Within r²SCAN, Mg2BaGeSi (space group #107) is found to have a formation enthalpy of -0.5 eV atom⁻¹.

cubic Sr2NiWO6 (space group Fm-3m) was studied in r2SCAN+U, where its formation enthalpy equals -2.6 eV atom⁻¹.

Within r²SCAN, Ni4Nb4TaP4 (space group #87) is found to have a formation enthalpy of -0.9 eV atom⁻¹.

Cr3Mg2LuS8 (space group #166) was studied in r²SCAN, where its formation enthalpy equals -1.4 eV atom⁻¹.

CuTl2PSe4 (space group #82) was studied in r2SCAN+rVV10, where its formation enthalpy equals -0.3 eV atom⁻¹.

monoclinic GaLi3F6 was studied in r²SCAN, where its formation enthalpy equals -3.1 eV atom⁻¹.

Ca3In3Ga (space group C2/m) was studied in r²SCAN, where its formation enthalpy equals -0.5 eV atom⁻¹.

CoCa2 (space group #139) was studied in r²SCAN, where its formation enthalpy equals 0.3 eV atom⁻¹.

Within r²SCAN, CsGdN4H8 (space group #9) is found to have a formation enthalpy of -0.6 eV atom⁻¹.

Within r²SCAN, InRhAg2 (space group #123) is found to have a formation enthalpy of -0.1 eV atom⁻¹.

HgGeS3 (space group #2) was studied in r2SCAN+rVV10, where its formation enthalpy equals -0.3 eV atom⁻¹.

Within r²SCAN, GaNi12B5 (space group #71) is found to have a formation enthalpy of -0.3 eV atom⁻¹.

Sc4GeTe3 (space group #139) was studied in r²SCAN, where its formation enthalpy equals -1.2 eV atom⁻¹.

Within r2SCAN+rVV10, NaH2I (space group Pmmn) is found to have a formation enthalpy of -0.7 eV atom⁻¹.

HfTi2Ni4Sb4 (space group I-42m) was studied in r²SCAN, where its formation enthalpy equals -0.6 eV atom⁻¹.

IrRh6V (space group #123) was studied in r²SCAN, where its formation enthalpy equals -0.2 eV atom⁻¹.